Simulation summary

With PBEsol, we obtain for P42/nmc tetragonal ZrO$_{2}$ containing 6.25% tellurium on the metal sites (no applied stress, one SQS realization with cell contents Zr$_{30}$Te$_{2}$O$_{64}$) (remark: not checked against measurements) a shortest edge of the pseudocubic cell of 5.089 Å, a middle edge of the pseudocubic cell of 5.091 Å and a longest edge of the pseudocubic cell of 5.198 Å.
Calculations on Gd:Hf$_{0.5}$Zr$_{0.5}$O$_{2}$ in the antipolar Pbca phase, 6.25 cation% Gd, with compensating V_O on 1.56% of O sites (coherent with the (001) plane of the polar phase at 0% biaxial strain, in its own most stable orientation, one SQS supercell (Hf$_{15}$Zr$_{15}$Gd$_{2}$O$_{63}$)) with r2SCAN (remark: not checked against measurements) yield a shortest edge of the pseudocubic cell of 5.070 Å, a middle edge of the pseudocubic cell of 5.099 Å and a longest edge of the pseudocubic cell of 5.284 Å.